La2Zn7Ag (Amm2, #38) | DFT (PBEsol) | electronic DOS in a window of about ±0.4 eV centered on the Fermi energy: 0.640 states/eV per atom
BaUO4 (Pbcm, #57) | SCAN+rVV10 | computed maximum gap around the Fermi energy: 2.438 eV | computed E_LUMO − E_HOMO: 2.438 eV
Au2GaSb (I-42d, #122) | PET-OMat-S (machine-learned potential) | wavenumber of the lowest-lying optical phonon at the Brillouin zone centre (negative if imaginary): 25.13 cm^-1
Ta5NbC3 (P3m1, #156), tungsten-on-tantalum substitution (W_Ta) (site 4 of 5), 1 in every 20 substituted | r2SCAN meta-GGA | lattice parameter a: 3.110 Å | c lattice constant: 14.82 Å | doped-site bond distance d_avg, averaged over the 3 nearest neighbours: 2.147 Å | lattice volume change on a per-atom basis: -0.469 %